Calculated properties

Formula  Space group  Case  Method  Remark  Result
ordered W0.75Mo0.25Ge0.75Si1.25  Cm  -0.8% uniaxial deformation along [001]  SCAN  -  density of states N(E) averaged over approximately E_F ± 0.4 eV 0.140 states/eV per atom
orthorhombic tridymite (silicon(IV) oxide)  C2221  -  non-SCC DFTB (tight binding)  -  lowest zone-centre optic mode frequency (negative when imaginary) 57.30 cm^-1
TiWTa2  C2/c  -  PW91  doubtful: it includes the strain energy of another functional's geometry  energy measured from that of the C2/m ordering with an unlike-pair fraction of 44% -0.579 meV/atom
Mg2SiO4  Fd-3m  +1.8% shear strain between [001] and [110]  DFT-PBE  -  ΔE vs. the undeformed cell 1.261 meV/atom; shear stress component 2.255 GPa
Ru2IrAg  C2/m  -  PW91  -  density of states N(E) averaged over approximately E_F ± 0.2 eV 1.431 states/eV per atom; average electron speed at the Fermi level 2.779 10⁵ m/s
CoNiSi4  P4/mmm  (001) biaxial strain, ε_∥ = -3.6%, ε_⊥ = 0  MS2  -  density of states N(E) averaged over approximately E_F ± 0.2 eV 0.159 states/eV per atom
Sr3Hf2O7  I4/mmm  cell parameters taken from Sr3Ti2O7  DFT-PBE  -  computed lowest direct bandgap 3.972 eV
diantimony trisulfide  C2/m  +3% (001) biaxial strain  r²SCAN+D3(BJ)  -  ΔE vs. the undeformed cell 9.006 meV/atom; mean biaxial stress (tension positive) 1.800 GPa
ordered CuGa0.25Al1.75  R3m  -  DFT-PBEsol  -  cell volume per atom 15.7 Å^3/atom
CoNiGeSi  P21  +1% uniaxial strain along [010]  PET-MAD-S 1.6 (machine-learned potential)  -  cell volume per atom 11.5 Å^3/atom
Ca3BaO  Pm-3m  -  revPBE+D3(BJ)  -  computed VBM–CBM gap 0.00 eV
MnSnTa2O8  C2/m  ferromagnetic order  vdW-DF-cx  -  largest single-site spin moment (m_max) 4.497 μ_B